Simulation summary

| compound | space group | functional | magnetic moment [μ_B/atom] |
|---|---|---|---|
| K5V10O27F | Pm, monoclinic | DFT (r2SCAN) | 0.00 |
| Cs4Mg3Br4Cl6 | Cmce, orthorhombic | DFT (r2SCAN) | 0.00 |